{"formula": "a-InGaZnO4 (low density, 5.53 g/cc)", "case": "O atom (bonded to 2 In and 1 Zn; 3.75 Å from the defect) at interstitial H (charge -1; as a hydroxyl; nearest metals In at 2.5 Å, Ga at 2.5 Å, Ga at 2.6 Å, Zn at 2.6 Å and In at 3.1 Å)", "xc": "r2SCAN", "remark": "such values missed their lab check; a learned potential made the glass; metals trap two of the electrons, and in HSE06 such forms are almost never as stable as charge +1; includes a lasting rearrangement of the glass", "nuclear quadrupole coupling constant C_Q of ¹⁷O [MHz]": 5.13, "asymmetry parameter of the nuclear quadrupole interaction": 0.30}
{"formula": "the gas-phase reaction Co(acac)3 + H2 → CoH(acac)2 + Hacac", "case": "acac: acetylacetonato", "xc": "transition-state theory on ωB97M-V//PBE0-D3(BJ)", "remark": "not checked against measurements; oxidative addition wasn't searched", "log10(k′/s⁻¹), with k′ the pseudo-first-order rate constant at 100 Pa co-reactant and 200 °C": -13.8, "log10(k′/s⁻¹), with k′ the pseudo-first-order rate constant at 100 Pa co-reactant and 300 °C": -10.3, "log10(k′/s⁻¹), with k′ the pseudo-first-order rate constant at 100 Pa co-reactant and 400 °C": -7.9}
{"formula": "amorphous In-Ga-Zn oxide (In:Ga:Zn = 1:3:6)", "case": "O atom (bonded to 2 In and 2 Zn; 2.89 Å from the defect) at an O vacancy (charge 0; the missing O was bonded to 1 In and 2 Zn; nearest metals Zn at 1.6 Å, Zn at 1.7 Å, In at 1.9 Å, Zn at 3.0 Å and Zn at 3.0 Å)", "xc": "LAK on r²SCAN geometries", "remark": "such values missed their lab check; a learned potential made the glass", "nuclear quadrupole coupling constant C_Q of ¹⁷O [MHz]": -2.85}
{"formula": "free pair of neutral argon and titanium atoms", "case": "pair energy minus the sum of the isolated-atom energies, lowest state found", "xc": "scalar-relativistic LDA", "remark": "not checked against measurements", "potential energy of interaction with the atoms 1.8 Å apart [eV]": 2.943, "potential energy of interaction with the atoms 2 Å apart [eV]": 1.103, "potential energy of interaction with the atoms 2.2 Å apart [eV]": 0.280, "potential energy of interaction with the atoms 2.4 Å apart [eV]": -0.028, "potential energy of interaction with the atoms 2.6 Å apart [eV]": -0.119, "potential energy of interaction with the atoms 2.8 Å apart [eV]": -0.131}
{"formula": "wurtzite-type Al0.67Sc0.33N with yttrium substituted on 8.33% of the cation sites", "case": "(0001) film, equibiaxial strain 0%, one SQS realization, cell contents Al28Sc16Y4N48", "xc": "PBEsol", "remark": "not checked against measurements", "unit-cell edge length a [Å]": 3.333, "unit-cell dimension along the c axis [Å]": 4.990}
{"formula": "SrAg5", "sg": "No. 191", "xc": "PBEsol", "remark": "not checked against measurements", "spin-summed Fermi surface area [Å⁻²]": 26.1, "mean Fermi velocity vF [×10⁵ m/s]": 9.66, "density of states at the Fermi level [states/(eV atom)]": 0.370}
{"formula": "amorphous Al2O3 sandwiched between Mo(110) electrodes with 6.2 additional O atoms/nm²", "case": "Al atom (bonded to 3 O at 1.76 to 1.81 Å and 1 N at 1.87 Å; bonded to the added N; 3.1 Å into the amorphous Al2O3 from the electrode's outer plane) at interstitial N (1.3 Å outside the electrode's outer plane) in a stack", "xc": "LAK ΔSCF on r²SCAN geometries", "remark": "atoms' shifts narrowly missed their lab check; one small model of the interface; the stack has a lower, rebuilt form; includes a wider rearrangement of the stack; the frozen core made Al's shifts 12% off in test molecules", "change in the same atom's Al 2p binding energy on introducing the defect [eV]": -0.88}
{"formula": "the gas-phase reaction FeCpH(CO)2 → FeCpH(CO) + CO", "xc": "PBE0-D3(BJ)", "d_reactant(Fe-C), leaving ligand [Å]": 1.738, "total WMBO to the leaving ligand": 0.98, "relaxed stretching force constant of the bond being broken [N/m]": 353, "Bader fragment charge of the leaving ligand before dissociation [e]": -0.18, "electronic dissociation energy to frozen fragments [kJ mol⁻¹]": 211}
{"formula": "Re2Al", "sg": "No. 139", "case": "Al excess of 0.2 at.%", "xc": "PBEsol + dilute-defect thermodynamics", "remark": "the same calculation in r2SCAN missed its lab check on diffusion in compounds", "in-plane (⟂ c) effective diffusion activation energy at 300 °C, Al vacancy mechanism, including formation and migration terms [eV]": 7.06, "Arrhenius activation energy of D⊥c for the Al antisite-vacancy pair at 300 °C, including defect formation and migration [eV]": 3.65, "Arrhenius activation energy of D⊥c for the Re antisite-vacancy pair at 300 °C, including defect formation and migration [eV]": 9.82}
{"formula": "amorphous-phase In2O3", "case": "O atom (bonded to 4 In at 2.15 to 2.42 Å), pristine, quenched model 4", "xc": "LAK on r²SCAN geometries", "remark": "such values missed their lab check; a learned potential made the glass", "nuclear quadrupole coupling constant C_Q of ¹⁷O [MHz]": -2.13}
{"formula": "reaction Ti(CH3CH(CH3)O)2* + H* → Ti(CH3CH(CH3)O)* + CH3CH(CH3)OH* on Si-terminated C54-TiSi2(111)", "xc": "harmonic transition-state theory on rev-vdW-DF2", "remark": "this method missed its lab check on barriers; the saddle is only one stage's, and another may be higher; DFT didn't follow the whole path", "base-10 logarithm of the per-site forward rate constant in s⁻¹ at 200 °C and unit coverages": 0.9, "base-10 logarithm of the per-site forward rate constant in s⁻¹ at 300 °C and unit coverages": 3.1, "base-10 logarithm of the per-site forward rate constant in s⁻¹ at 400 °C and unit coverages": 4.7, "base-10 logarithm of the per-site reverse rate constant in s⁻¹ at 300 °C and unit coverages": 10.9}
{"formula": "gaseous ZrF2(NH2)⁺", "case": "singlet, cation of: amidodifluorozirconium", "xc": "ωB97X-D3(BJ)", "Zr–F distance (center to ligand) [Å]": 1.860, "d(Zr–N) [Å]": 1.952, "angle between two Zr–F bonds [deg]": 121, "θ(F–Zr–N) [deg]": 111}